First-principles data

formula & symmetry & case & theory & site-averaged isomer shift δ$_{IS}$ (CaSnO$_{3}$ or SnO$_{2}$ reference) [mm/s] \\
\hline
SrZn$_{3}$Sn$_{2}$ & C2/m & Sn-119 Mossbauer data & r²SCAN & 1.88 \\